Simulation summary

- Mg<sub>3</sub>Y<sub>4</sub>Co<sub>2</sub> [P2/m, No. 10], -1.5% [100] uniaxial strain: PBEsol+DMFT largest paramagnetic-state d-shell local moment at long times 0.208 Bohr magnetons, maximum short-time (τ = 0) d-shell moment 1.410 Bohr magnetons, quasiparticle mass enhancement 1.150
- OsCuC<sub>5</sub>N<sub>6</sub>O [I4mm, No. 107]: PBEsol+DMFT largest paramagnetic-state d-shell local moment at long times 0.742 Bohr magnetons, maximum short-time (τ = 0) d-shell moment 0.895 Bohr magnetons